DFT results

At the transition-state theory on ωB97M-V//r2SCAN+rVV10 level, the reaction O-H* + Ru(dmpd)2 → O-Ru(dmpd)* + Hdmpd (Ru(dmpd)2 = bis(2,4-dimethylpentadienyl)ruthenium) on methylated amorphous SiO2 with 2.8 × 10¹⁴ Si-CH3/cm² and 1.4 × 10¹⁴ OH/cm² (SiOCH model) (1.45 nm² cell, gas at 10 Pa) (remark: not checked against measurements; one patch of a glass that a learned potential made; the slab may have a lower form) shows an Arrhenius-form activation energy for release of the gaseous product from the surface at 250 °C of 1.39 eV and a log10 of the first-order rate constant for desorption of the gaseous product in s⁻¹ at 250 °C of 6.5.